SiHCl3 adsorbed on Si-terminated tetragonal MoSi2(112) precovered with 4.0 PF3 per nm², 1.24 nm² cell
functional: rev-vdW-DF2
remark: an adsorbed state may be short-lived; the layer has a lower arrangement that the search missed; the search may have missed a lower arrangement of the layer
Bader net charge Q_ads: 0.01 e
work function change upon adsorption, ΔΦ: 0.09 eV
highest harmonic wavenumber of the adsorbate: 2248 1/cm

Si₂CN₄ (Aea2), point defect Rh_Si
functional: r²SCAN
nearest-neighbour Rh–N distance, charge state +2: 1.85 Å
Rh dopant offset from the lattice site at q = +2: 0.20 Å
nearest-neighbour Rh–N distance, charge state +1: 1.86 Å
Rh dopant offset from the lattice site at q = +1: 0.25 Å
nearest-neighbour Rh–N distance, charge state 0: 1.95 Å
Rh dopant offset from the lattice site at q = 0: 0.33 Å

intermetallic CoAl (Pm3̄m), chemical (antisite) disorder, order parameter η = 0.91 (η = 1 ordered, η = 0 random), parallel initial spins, ions fixed, isotropic average, Mott two-current model (channel conductivities added)
functional: r2SCAN + Kubo-Greenwood on PBEsol geometries
remark: not checked against measurements; spin mixing could raise it; from only two cells; a cell was relaxed with other moments than it ended with; this functional tends to overestimate metals' moments
residual electrical resistivity: 108 uOhm cm

IrF₆ on the (211) surface of iridium precovered with 7.3 CO species per nm², slab area 1.09 × 10⁻¹⁴ cm² per cell
functional: r2SCAN+rVV10//rev-vdW-DF2
remark: the same calculation in rev-vdW-DF2 missed its lab check on clean surfaces; the layer has a lower arrangement that the search missed
adsorption energy, with more negative values meaning stronger binding: -3.17 eV

hydroxylated anatase TiO2(001), with 4.7 terminal OH per nm², C atom (in C2H5O; bonded to 3 H and C) of the adsorbed product of the step OH* + EtOH → OEt* + H2O, coverage 0.78 per nm²
functional: r2SCAN+rVV10
remark: the real surface's full reconstruction is left out; the product may have lower forms
length of the C–H bond: 1.09 Å
d(C–C): 1.51 Å
height above the topmost non-hydrogen atom of the adsorbate-free surface: 1.7 Å

a bilayer of GaSe-type Ga2SeTe (Se-Ga-Ga-Te from the bottom) on SnSe2 sliding from AbC AccA to AbC BaaB stacking, sites lettered from the bottom, anions in capitals, strained to a common lattice
functional: rev-vdW-DF2
remark: not checked against measurements; rough, as the gap is nearly or fully closed
change in the electrostatic potential rise from the vacuum below to the vacuum above: 4.8 mV
reversible 2D polarisation P⊥ (half the absolute change in perpendicular dipole moment per unit area): 0.021 pC/m

the gas-phase dissociative electron attachment e⁻ + ScCl3(PMe3) → ScCl2(PMe3)⁻ + Cl
functional: ωB97M-V//ωB97X-D3(BJ)
remark: not checked against measurements
thermodynamic energy threshold E_thr at 0 K: 4.92 eV

a-SiO₂ terminated by OH at an areal density of 4.1 nm⁻², band of the twist of CH2 bonded to C and N (mixed with the wag of CH2 bonded to C and N; one mode per cell) at the reacting site after the step (O)2Hf(NEtMe)2* + H2O → (O)2Hf(NEtMe)(OH)* + HNEtMe (earlier: Hf(NEtMe)4 binds at O-H and loses NEtMe as HNEtMe, then the grafted group loses NEtMe as HNEtMe to another O-H), computational cell 1.5 nm² in area
functional: rev-vdW-DF2
remark: such values missed their lab check in r2SCAN+rVV10; one small patch, and a learned potential made the glass; the product may have lower forms
harmonic wavenumber: 1299 1/cm

clean alpha-Al₂O₃ (0001), gain peak (mostly the C-H stretch of CH3 bonded to N; the lower in wavenumber of 2 such) in the infrared difference spectrum (after less before, reacting groups only, field normal to the surface, 20 cm-1 line width) of the step SiMe2(NMe2)2 → SiMe2(NMe2)* + NMe2*, computational cell 1.4 nm² in area
functional: r2SCAN+rVV10
remark: not checked against measurements; other bonds also changed, which the equation doesn't show; the product may have lower forms
per-cell gain in infrared absorption intensity, given as that of one equally tall line: 86 km/mol

BN (F4̄3m), point defect B_N, charge -1, spin 1/2, about C3v symmetry, nucleus: B with 3 N at 1.57 to 1.59 Å and 1 B at 1.60 Å, 1.6 Å from the atom with the most spin, mean of 3 alike
functional: HSE
remark: in a test radical the isotropic part was over 25% off the all-electron value
boron-11 hyperfine tensor eigenvalue closest to zero: 1.70 MHz
boron-11 HFC principal value (second largest in magnitude): 1.87 MHz
principal ¹¹B hyperfine coupling constant with the largest absolute value: 13.9 MHz
core polarisation term of the ¹¹B isotropic HFCC: -1.40 MHz

bare Ge(100) slab with p(2×2) dimer buckling, C atom (bonded to 3 F and C; one of 2 alike) of intact adsorbed hexafluoroacetylacetone (enol), coverage = 0.78/nm2
functional: r2SCAN ΔSCF on r2SCAN+rVV10 geometries
remark: its lab check passed, but had no case like this; less sure, as electrons probably drifted into a level that the hole pulls down
C 1s binding energy (referenced to the vacuum level of the adsorbate-free surface, calibrated to one measured line): 296.51 eV

clean Si(001)-2×1 at an in-plane strain of +1.5%, reaction Sn (adatom) + Si (top layer) → Sn (top layer) + Si (adatom) (an adatom's exchange into the top layer), slab model with a 2.44 nm² lateral cell
functional: transition-state theory on r2SCAN+rVV10
remark: not checked against measurements; a higher saddle may lie on the way; its electronic state is in doubt
log10(k/s⁻¹) at 400 °C: 4.4
log10(k/s⁻¹) at 600 °C: 6.3
log10(k/s⁻¹) at 800 °C: 7.5
log10(k/s⁻¹) at 1000 °C: 8.3

free-standing HfO₂ slab (parent phase: polar orthorhombic Pca21, orientation: (011), cation layers: 8), c as the polar axis, uptake of 4 H₂O per surface plus transfer of 1 H⁺ from the positive to the negative surface, cell area 37 Å²
functional: r2SCAN+rVV10
remark: not checked against measurements; some molecules are loosely bound and turn easily; sensitive to the arrangement of H
vacuum level difference between the polar faces (positive minus negative): 0.79 eV

molybdenum silicide Mo₃Si (Pm3̄n), Hf diffusing by the vacancy mechanism, substituting for Mo, as a complex with a vacant Mo site
functional: RPBE on r2SCAN geometries
remark: not checked against measurements; activation energies built on it missed their lab check
migration barrier in all three dimensions: 3.42 eV
highest saddle-point energy for solute jumps, relative to the most stable solute–vacancy pair: 3.42 eV

hafnium interstitial in amorphous TiSi, atom relaxed after insertion at the largest voids, unweighted mean over sites
functional: r²SCAN
remark: a learned potential made the glass
electrons lost by Hf at the lowest-barrier hop's transition state (Bader analysis): 1.13 e
volume enclosed by the zero-flux surfaces around Hf at the lowest-barrier hop's saddle point: 16.0 Å³
magnetic moment of Hf at the saddle point of the lowest-barrier hop: 0 Bohr magnetons
nearest-neighbor distance of Hf at the saddle point of the lowest-barrier hop: 2.57 Å

O_i point defect near the interface of a-HfO₂ on a-InGaZnO₄, 0.8 Å into the amorphous InGaZnO4 from interface 2, bonded to 1 Hf + 1 In + 1 O at charge +1, bonded to 1 Ga + 2 Hf at charge -2, Fermi level at the VBM of amorphous InGaZnO4, against O2 molecules
functional: HISS
remark: one site in one model; includes a wider rearrangement of the stack; not converged with the cell's size; not checked against measurements
E^f (q = -2): 6.56 eV